First-principles data

formula & system & method & remark & result \\
\hline
CHNH$_2$(a) → CHNH(a) + H(a) on TiN(100)-N/Ti & - & harmonic transition-state theory on optB88-vdW//rev-vdW-DF2 & the same calculation in rev-vdW-DF2 missed its lab check on barriers; the barrier may be too low, as DFT didn't follow the whole path & log₁₀ of the forward rate constant k$_f$ (s⁻¹) at 200 °C 5.4; log₁₀ of the forward rate constant k$_f$ (s⁻¹) at 300 °C 7.0; log₁₀ of the forward rate constant k$_f$ (s⁻¹) at 400 °C 8.1; log10 k$_b$ (s⁻¹ per site, unit coverages) at 300 °C 5.2 \\
cleavage of chlorine from surface-bound SiClF$_3$, with SiF$_3$ and Cl both staying adsorbed, on Mo$_3$Si(110) terminated by silicon & - & harmonic transition-state theory on r2SCAN+rVV10//rev-vdW-DF2 & the same calculation in rev-vdW-DF2 missed its lab check on barriers & log₁₀ of the forward rate constant k$_f$ (s⁻¹) at 200 °C 8.1; log₁₀ of the forward rate constant k$_f$ (s⁻¹) at 300 °C 8.8; log₁₀ of the forward rate constant k$_f$ (s⁻¹) at 400 °C 9.2; log10 k$_b$ (s⁻¹ per site, unit coverages) at 300 °C 3.7; log10 of the fraction of gas-phase collisions with the surface that lead to reaction at 300 °C -4.3 \\
reaction Mo(N(CH3)2)4* → Mo(CH3NCH2)(N(CH3)2)3* + H* on Mo(110) precovered with 9.1 NH per nm² & lateral cell area: 1.75 nm² & harmonic transition-state theory on optB88-vdW//rev-vdW-DF2 & the same calculation in rev-vdW-DF2 missed its lab check on clean surfaces' barriers; the layer rearranges into a higher form than its reference, and a lower one may exist; may be too fast, as any rise to the separated fragments isn't counted & log₁₀ of the forward rate constant k$_f$ (s⁻¹) at 200 °C 7.9; log₁₀ of the forward rate constant k$_f$ (s⁻¹) at 300 °C 8.7; log₁₀ of the forward rate constant k$_f$ (s⁻¹) at 400 °C 9.3; log10 of the unblocked reaction probability per gas-surface encounter at 300 °C (no blocking by the layer) -4.0 \\
Ru–ring bond cleavage in adsorbed Ru(cyclo[C(CHCH$_3$)CHCHCHCHCH]) on Ru(0001), giving Ru* and cyclo[C(CHCH$_3$)CHCHCHCHCH]* & - & harmonic transition-state theory on r2SCAN+rVV10//rev-vdW-DF2 & the same calculation in rev-vdW-DF2 missed its lab check on barriers & log₁₀ of the forward rate constant k$_f$ (s⁻¹) at 200 °C 8.1; log₁₀ of the forward rate constant k$_f$ (s⁻¹) at 300 °C 8.8; log₁₀ of the forward rate constant k$_f$ (s⁻¹) at 400 °C 9.4; log10 k$_b$ (s⁻¹ per site, unit coverages) at 300 °C 5.4 \\
the reaction Rh(MeCp)(chd)* + O* → Rh(chd)* + cyclo[C(CH3)(O)CHCHCHCH]* on Rh(211) & chd: 1,3-cyclohexadiene & harmonic transition-state theory on RPBE//rev-vdW-DF2 & the barrier may be too low, as DFT didn't follow the whole path; only an estimate, as no saddle converged & lg(k$_f$/s⁻¹) at 200 °C, site-normalised, unit coverages 0.7; lg(k$_f$/s⁻¹) at 300 °C, site-normalised, unit coverages 2.9; lg(k$_f$/s⁻¹) at 400 °C, site-normalised, unit coverages 4.4; log10 k$_b$ (s⁻¹ per site, unit coverages) at 300 °C -6.7 \\
AlH(CH$_3$)$_2$I* dissociation to Al(CH$_3$)$_2$I* + H* on the (110) face of the γ phase of TiAl, Al-terminated & - & harmonic transition-state theory on r2SCAN+rVV10//rev-vdW-DF2 & the same calculation in rev-vdW-DF2 missed its lab check on barriers; an adsorbate has partly split; the slab's lower magnetic state isn't used; a reactant or product has no intact minimum & log₁₀ of the forward rate constant k$_f$ (s⁻¹) at 200 °C 13.0; log₁₀ of the forward rate constant k$_f$ (s⁻¹) at 300 °C 13.1; log₁₀ of the forward rate constant k$_f$ (s⁻¹) at 400 °C 13.1 \\
SiH$_2$Cl* → SiH$_2$* + Cl* on Ir(111) & - & harmonic transition-state theory on r2SCAN+rVV10//rev-vdW-DF2 & the same calculation in rev-vdW-DF2 missed its lab check on barriers; further bonds break past the saddle & log₁₀ of the forward rate constant k$_f$ (s⁻¹) at 200 °C 9.2; log₁₀ of the forward rate constant k$_f$ (s⁻¹) at 300 °C 9.8; log₁₀ of the forward rate constant k$_f$ (s⁻¹) at 400 °C 10.2; log10 k$_b$ (s⁻¹ per site, unit coverages) at 300 °C 6.4 \\
AlH(CH$_3$)$_2$Cl* + NiCl* -> AlH(CH$_3$)Cl* + Ni(CH$_3$)Cl* on Al/Ni-terminated NiAl (110) & - & harmonic transition-state theory on r2SCAN+rVV10//rev-vdW-DF2 & the same calculation in rev-vdW-DF2 missed its lab check on barriers; the path may rise further; only an estimate, as no saddle converged & lg(k$_f$/s⁻¹) at 200 °C, site-normalised, unit coverages 8.6; lg(k$_f$/s⁻¹) at 300 °C, site-normalised, unit coverages 9.2; lg(k$_f$/s⁻¹) at 400 °C, site-normalised, unit coverages 9.7; log10 k$_b$ (s⁻¹ per site, unit coverages) at 300 °C -1.6 \\
the reaction Ru(tmm)(CO)3* → Ru(CO)3* + tmm* on Al-terminated RuAl(100) & tmm: trimethylenemethane & harmonic transition-state theory on optB88-vdW//rev-vdW-DF2 & the same calculation in rev-vdW-DF2 missed its lab check on barriers; DFT didn't follow the whole path & log₁₀ of the forward rate constant k$_f$ (s⁻¹) at 200 °C 10.1; log₁₀ of the forward rate constant k$_f$ (s⁻¹) at 300 °C 10.6; log₁₀ of the forward rate constant k$_f$ (s⁻¹) at 400 °C 11.0; log10 k$_b$ (s⁻¹ per site, unit coverages) at 300 °C -14.0; log10 of the fraction of gas-phase collisions with the surface that lead to reaction at 300 °C 0.0 \\
SiClN(CH$_3$)$_2$(a) → N(CH$_3$)$_2$(a) + SiCl(a) at the Si-terminated MoSi$_2$(112) surface, tetragonal polymorph & - & harmonic transition-state theory on rev-vdW-DF2 & this method missed its lab check on barriers & log₁₀ of the forward rate constant k$_f$ (s⁻¹) at 200 °C 11.6; log₁₀ of the forward rate constant k$_f$ (s⁻¹) at 300 °C 11.8; log₁₀ of the forward rate constant k$_f$ (s⁻¹) at 400 °C 12.0 \\
elementary step Al(C$_2$H$_5$)F* + * → AlF* + C$_2$H$_5$* on Al-terminated Al$_3$Ti(110) & - & harmonic transition-state theory on rev-vdW-DF2 & this method missed its lab check on barriers & log₁₀ of the forward rate constant k$_f$ (s⁻¹) at 200 °C 7.6; log₁₀ of the forward rate constant k$_f$ (s⁻¹) at 300 °C 8.5; log₁₀ of the forward rate constant k$_f$ (s⁻¹) at 400 °C 9.2; log10 k$_b$ (s⁻¹ per site, unit coverages) at 300 °C 12.8 \\